First-principles data

At the PET-OMat-S (machine-learned potential) level, a v_Ge^0 center (next to 5 Mo and 5 W) in ordered W2.5Mo2.5Ge3 (P1) (32-atom supercell, referenced to the pure elements) shows a formation energy of 1.9 eV.

At the DFT (PBEsol) level, a v_Ge^0 center in In2Ag2GeSe6 (Cc) (44-atom supercell, referenced to the pure elements) shows a formation energy of 2.1 eV.

At the DFT (r2SCAN) level, a neutral Zn-on-Cd antisite in MgCd2ZnSe4 (P-42m) (32-atom cell, from the pure elements) shows a formation energy of -0.1 eV.

At the SOGGA level, a neutral S interstitial in Ta3WS7Se (Cm) (36-atom cell, from the pure elements) (remark: doubtful: it includes the strain energy of another functional's geometry) shows a formation energy of 1.1 eV.

At the hybrid DFT (HSE06) level, a neutral vanadium self-interstitial in VMnMgP2O8F2 (P-1) (30-atom supercell, referenced to the pure elements) (remark: doubtful: it includes the strain energy of another functional's geometry) shows a formation energy of -4.9 eV.

According to SG4, a neutral H interstitial in Ca2Mg5Y (I4/mmm) (32-atom cell, from the pure elements) (remark: doubtful: it includes the strain energy of another functional's geometry) has a formation energy of -0.5 eV.

At the MACE-MPA-0 (machine-learned potential) level, a Zn_i^0 center in In2ZnPdPt2Hf3 (Cm) (27-atom supercell, referenced to the pure elements) shows a formation energy of 2.3 eV.

At the r²SCAN+D4 level, a H_i^0 center in Al4N3P (Cmc21) (48-atom supercell, referenced to the pure elements) (remark: doubtful: it includes the strain energy of another functional's geometry) shows a formation energy of 1.5 eV.

At the r²SCAN+SOC level, a v_Rh^0 center (site 1 of 3) in AgRh4La2As3 (P-4m2) (30-atom supercell, referenced to the pure elements) (remark: doubtful: it includes the strain energy of another functional's geometry) shows a formation energy of 1.2 eV.

According to hybrid DFT (HSE06), a Pt_i^0 center in Au4Pt (I4/m) (30-atom host supercell, Pt-rich regime) (remark: doubtful: it includes the strain energy of another functional's geometry) has a formation energy of 3.9 eV.

According to r²SCAN+rVV10, a v_O^0 center (next to 1 Fe and 1 Zr) in Fe2ZrSr3O9 (P-3m1) (45-atom supercell, referenced to the pure elements) (remark: doubtful: it includes the strain energy of another functional's geometry) has a formation energy of 2.3 eV.

According to DFT (r2SCAN), an Ag_i^0 center in Sn3CuAg11Sb (Pmm2) (32-atom supercell, referenced to the pure elements) has a formation energy of 1.4 eV.

According to AM05, a neutral K vacancy in KC2N2I (C2/m) (24-atom cell, from the pure elements) (remark: doubtful: it includes the strain energy of another functional's geometry) has a formation energy of 5.0 eV.

According to hybrid DFT (HSE06), a v_C^0 center in Si5C (Cmc21) (60-atom host supercell, C-rich regime) (remark: doubtful: it includes the strain energy of another functional's geometry) has a formation energy of 0.3 eV.

According to mBEEF, a neutral Al vacancy in Sr3NiAl3Ge2 (P31m) (27-atom cell, from the pure elements) (remark: doubtful: it includes the strain energy of another functional's geometry) has a formation energy of 1.0 eV.

According to DFT (r2SCAN), a Cu_i^0 center in Ga5Cu (I4/mcm) (24-atom host supercell, Cu-rich regime) has a formation energy of 0.6 eV.